Simulation summary

Calculations on a neutral arsenic antisite on the gallium site (As$_{\mathrm{Ga}}$) in ordered Ga$_{0.5}$Al$_{0.5}$As (space group Cm) (40-atom cell) with PBEsol yield a maximum displacement of a host atom from its unrelaxed position of 0.060 Å.
With PBEsol, we obtain for PtZn8 (space group I4/mmm) a theoretical energy band gap of 0.00 eV.